crystal	symmetry	case	theory	result
α-hafnium	-	-	optB86b-vdW	basal-plane ρλ 15.15 10⁻¹⁶ Ω m²; out-of-plane (c-axis) ρλ product 11.41 10⁻¹⁶ Ω m²
beta-tin	I41/amd	-	DFT (PBE)	basal-plane ρλ 8.224 10⁻¹⁶ Ω m²; out-of-plane (c-axis) ρλ product 9.709 10⁻¹⁶ Ω m²
TiTaMoAl	P4mm	-	DFT (r2SCAN)	basal-plane ρλ 21.97 10⁻¹⁶ Ω m²; Poisson's ratio (Voigt–Reuss–Hill average) 0.294; longitudinal sound velocity v_l (polycrystalline) 5.550 km/s; polycrystalline transverse sound velocity 2.996 km/s; elastic-constant Debye temperature T_D 392.1 K
Au (gold)	-	(001) plane strained biaxially by -2%	DFT-LDA	basal-plane ρλ 8.402 10⁻¹⁶ Ω m²; out-of-plane (c-axis) ρλ product 8.178 10⁻¹⁶ Ω m²
B1 lanthanum monosulfide	-	(001) plane strained biaxially by +3%	DFT (PBEsol)	basal-plane ρλ 12.19 10⁻¹⁶ Ω m²; out-of-plane (c-axis) ρλ product 10.53 10⁻¹⁶ Ω m²; strain energy per atom 29.49 meV/atom; average in-plane stress (tensile positive) 5.891 GPa
ZnPt	P-6m2	-	BLYP	basal-plane ρλ 9.282 10⁻¹⁶ Ω m²; out-of-plane (c-axis) ρλ product 8.251 10⁻¹⁶ Ω m²
TaMo	P4/nmm	-	DFT (PBEsol)	basal-plane ρλ 6.853 10⁻¹⁶ Ω m²; out-of-plane (c-axis) ρλ product 7.969 10⁻¹⁶ Ω m²
B1 titanium carbide	-	(001) plane strained biaxially by +2.4%	rev-vdW-DF2	basal-plane ρλ 24.40 10⁻¹⁶ Ω m²; out-of-plane (c-axis) ρλ product 25.34 10⁻¹⁶ Ω m²; strain energy per atom 19.62 meV/atom; average in-plane stress (tensile positive) 12.51 GPa